Computed values

## K3BaMn2Al2O8 (#81)
r2SCAN+U results
maximum on-site magnetic moment: 4.04 μ_B
saturation magnetisation μ_0M_s: 0.00 T
FM stabilisation energy against the most favourable competing order: -2 meV per magnetic atom

## sodium strontium zinc silicide Na2Sr4Zn5Si5 (#160)
r2SCAN+rVV10 results
cell volume per atom: 23 A^3/atom

## Sn12Ge11TeO48 (#10)
B3LYP results
theoretical band gap: 1.9 eV

## tantalum molybdenum nitride TaMo7N12 (#8), (11-3) surface plane
DFT (r2SCAN) results
surface energy γ: 2.2 J/m2

## titanium copper germanide TiCuGe (#139), (112) surface plane, slab: large
RPBE results
ΔE_H (RPBE): -0.26 eV

## Ge3I4Br2 (#43)
r2SCAN+rVV10 results
net magnetic moment μ: 0.0 μB/atom

## sodium cadmium telluride Na2CdTe2 (#72)
r2SCAN+rVV10 results
enthalpy of formation: -0.9 eV/atom

## Cu3SbTe4 (#215)
DFT (r2SCAN) results
enthalpy of formation: -0.1 eV/atom

## CsPd2Sb2 (I4/mmm)
r2SCAN+rVV10 results
net magnetic moment μ: 0.0 μB/atom

## sodium yttrium sulfide NaY2S3 (#194), (0001) surface plane, another cut
DFT (r2SCAN) results
surface energy γ: 0.7 J/m2

## lithium calcium oxide Li2CaO2 (#194)
r2SCAN+rVV10 results
net magnetic moment μ: 0.0 μB/atom

## (11-20)-oriented InAs3O9 surface (#188)
DFT (r2SCAN) results
surface energy γ: 0.9 J/m2

## 2H-silicon carbide (#186)
evGW0 from r2SCAN results
evGW0 direct band gap: 5.51 eV
expt.: SiC (3C, F-43m): smallest direct gap = 6.0 eV (298 K)

## ScFe4Co3 (P4/mmm)
DFT (r2SCAN) results
enthalpy of formation: -0.1 eV/atom

## Sr3BSbN2 (#221)
hybrid DFT (HSE06) results
theoretical band gap: 1.6 eV

## NaBa31O31Br (I4mm)
PBE0 results
net magnetic moment μ: 0.0 μB/atom